We ran PBE on monoclinic HfTa$_2$Nb$_3$N$_6$ [Pm] and found that its density of states within about 0.4 eV of the Fermi level is 0.275 states/eV per atom.
We ran MACE-MPA-0 (machine-learned potential) on a neutral O interstitial in InGaPSb [P3m1] (36-atom cell, from the pure elements) and found that its defect formation energy is -2.6 eV.
When rhombohedral Ti$_2$MnB$_6$ [R$\bar{3}$m] is calculated with PBE, the volume is 8 Å³/atom.
When In substituting for Zr (site 1 of 2) in Zr3GeO8 [Cmmm] (1 in 12) is calculated with r2SCAN, the substitution energy is 7.2 eV.
When the (010) face of orthorhombic WMoGeSi$_3$ [Amm2] (6.9 Å thin film) is calculated with LDA, the density of states within about 0.2 eV of the Fermi level is 0.656 states/eV per atom.
When lead at the molybdenum position (PbMo) (next to 4 Mo and 4 Ta) in orthorhombic TaMo$_5$ [Cmmm] (20% Pb-doped) is calculated with PBEsol, the density of states within about 0.4 eV of the Fermi level is 0.862 states/eV per atom.
We ran PBE on the (010) face of orthorhombic Y$_2$Sc$_2$AlPN$_4$ [Imm2] (4.5 Å thin film) and found that its work function is 2.7 eV.
We ran LAK on a neutral arsenic-on-sulfur antisite (AsS) (next to 1 P) in tetragonal Na$_6$AsPS$_8$ [P$\bar{4}$] (32-atom simulation cell) and found that its net spin moment of the cell is 1 μB and its largest spin moment on one atom is 0.365 μB.